Computed values

With HSE06, we obtain for a bismuth substitutional on sulfur (Bi$_{\mathrm{S}}$) in zinc-blende CdS (F-43m, #216) a shortest Bi–S separation, defect charge +5 of 2.55 Å, a Bi displacement from the ideal lattice site, charge state +5 of 1.97 Å, a shortest Bi–S separation, defect charge +3 of 2.63 Å, a Bi displacement from the ideal lattice site, charge state +3 of 1.45 Å, a shortest Bi–Cd separation, defect charge +1 of 2.81 Å and a Bi displacement from the ideal lattice site, charge state +1 of 0.04 Å.